Within r2SCAN+rVV10, the reaction C8H10N* + H2O → PhNMe2 + OH* at a full inhibitor layer of N,N-dimethylaniline (bound by PhNMe2 → C8H10N* + ½ H2; 1.9 per nm²) on clean Ru(0001) (1.57 nm² cell) is found to have a H–C separation at the saddle point for the bond that forms of 1.42 angstrom, a d_TS(O–H) of the bond cleaved in the reaction of 1.26 angstrom, a d_TS(N–Ru) of the bond cleaved in the reaction of 2.24 angstrom, a smallest of the 7 scissile carbon–ruthenium bond distances at the transition state of 2.14 angstrom, a longest of the 7 scissile C–Ru bond lengths in the TS geometry of 2.54 angstrom and a lower bound on the imaginary frequency of the transition state of 1342 cm⁻¹. Within r2SCAN+rVV10, the reaction O-H* + Mo(MeCp)(CO)2(NO) → O-Mo(CO)2(NO)* + MeCpH (Mo(MeCp)(CO)2(NO) = dicarbonyl(methylcyclopentadienyl)(nitrosyl)molybdenum) on amorphous MoO3 surface bearing 4.1 OH groups per square nanometer, a model of the native oxide on Mo metal (1.46 nm² cell) (remark: one patch of a glass that a learned potential made) is found to have a H–C separation at the saddle point for the bond that forms of 1.35 angstrom, a Mo–O separation at the saddle point for the bond that forms of 2.14 angstrom, a d_TS(O–H) of the bond cleaved in the reaction of 1.26 angstrom and a lower bound on the imaginary frequency of the transition state of 1123 cm⁻¹. Within r2SCAN+rVV10, the reaction Si-H* + Hf(MeCp)2Me(OMe) → Si-Hf(MeCp)2(OMe)* + CH4 (Hf(MeCp)2Me(OMe) = methoxo(methyl)bis(methylcyclopentadienyl)hafnium) on Si(100)(2×1) saturated with one NH2/H pair per dimer (all NH2 on one side of the row) (1.18 nm² cell) is found to have a H–C separation at the saddle point for the bond that forms of 1.34 angstrom, a Hf–Si separation at the saddle point for the bond that forms of 4.14 angstrom, a d_TS(Si–H) of the bond cleaved in the reaction of 2.00 angstrom, a d_TS(Hf–C) of the bond cleaved in the reaction of 2.41 angstrom and a lower bound on the imaginary frequency of the transition state of 1002 cm⁻¹. The reaction C6H6O3P* + H* → C6H6 + HO3P* at a full inhibitor layer of phenylphosphonic acid (bound by PhPO3H2 + OH* → PC6H5O3* + H* + H2O; 3.3 per nm²) on amorphous HfO2 surface bearing 6.7 OH groups per nm² (1.19 nm² cell) was studied in r2SCAN+rVV10 (remark: one patch of a glass that a learned potential made), where its H–C separation at the saddle point for the bond that forms equals 1.10 angstrom, its d_TS(P–C) of the bond cleaved in the reaction equals 2.34 angstrom, its d_TS(O–H) of the bond cleaved in the reaction equals 2.01 angstrom, its lower bound on the imaginary frequency of the transition state equals 87 cm⁻¹ and its ZPVE contribution to the activation energy equals -0.03 eV. Within r2SCAN+rVV10, the reaction O-H* + Hf(MeCp)2Me(OMe) → O-Hf(MeCp)2(OMe)* + CH4 (Hf(MeCp)2Me(OMe) = methoxo(methyl)bis(methylcyclopentadienyl)hafnium) on amorphous InGaZnO4 surface bearing 6.9 OH groups per nm² (1.16 nm² cell) (remark: one patch of a glass that a learned potential made; the slab has a lower form) is found to have a H–C separation at the saddle point for the bond that forms of 1.50 angstrom, a Hf–O separation at the saddle point for the bond that forms of 2.19 angstrom, a d_TS(O–H) of the bond cleaved in the reaction of 1.13 angstrom, a d_TS(Hf–C) of the bond cleaved in the reaction of 2.51 angstrom and a lower bound on the imaginary frequency of the transition state of 675 cm⁻¹. Within r2SCAN+rVV10, the reaction C6H9* + H2O → BuCCH + OH* at a full inhibitor layer of 1-hexyne (bound by BuCCH → C6H9* + ½ H2; 6.1 per nm²) on bare Cu(111) (1.48 nm² cell) is found to have a H–C separation at the saddle point for the bond that forms of 1.25 angstrom, a d_TS(O–H) of the bond cleaved in the reaction of 1.37 angstrom, a smallest of the 3 scissile carbon–copper bond distances at the transition state of 1.97 angstrom, a longest of the 3 scissile C–Cu bond lengths in the TS geometry of 2.12 angstrom, a lower bound on the imaginary frequency of the transition state of 1022 cm⁻¹ and a zero-point correction to the activation energy measured from the separated reactants of -0.03 eV. The reaction O-H* + Ru(cymene)(chd) → O-Ru(chd)(cymene·H)* (Ru(cymene)(chd) = (1,3-cyclohexadiene)(p-cymene)ruthenium) on hydroxylated ZrO2(-111) in the monoclinic phase, with 4.5 bridging OH/nm² (1.33 nm² cell) was studied in r2SCAN+rVV10, where its H–C separation at the saddle point for the bond that forms equals 1.16 angstrom, its Ru–O separation at the saddle point for the bond that forms equals 3.39 angstrom, its d_TS(O–H) of the bond cleaved in the reaction equals 1.82 angstrom and its lower bound on the imaginary frequency of the transition state equals 145 cm⁻¹.